{"compound": "TiCr2MnSe6", "space_group": "R3", "method": "DFT (r2SCAN)", "energy above the convex hull [meV per atom]": 94, "crystal binding energy relative to isolated atoms [eV atom⁻¹]": 3.93, "mass per unit volume [g cm⁻³]": 5.41}
{"compound": "TlCaCl3 (thallium calcium chloride)", "space_group": "Cmcm", "method": "r2SCAN+rVV10", "energy above the convex hull [meV per atom]": 0.0, "crystal binding energy relative to isolated atoms [eV atom⁻¹]": 3.89, "mass per unit volume [g cm⁻³]": 4.22, "DFT+SOC formation energy [eV atom⁻¹]": -2.154, "experiment": "TlCaCl3 (phase not stated): density 3.77 g/cm³"}